| Compound | Symmetry | Functional | Formation energy per atom [eV per atom] |
|---|---|---|---|
| Ti₄CN₂ | Cmmm | r2SCAN | -1.5 |